Compound, Symmetry, System, Functional, Average outward relaxation of the first-neighbor shell around the defect [Å], Greatest distance moved by any host atom [Å]
Zr₂Ta₂AlC₃, P3m1, "V_Al[0] defect (next to 6 Al and 6 Zr), cell size N_atoms = 48", r2SCAN, -0.008, 0.038
LiMnSb, P4/nmm, "V_Sb[0] defect, cell size N_atoms = 24", r2SCAN, -0.128, 0.276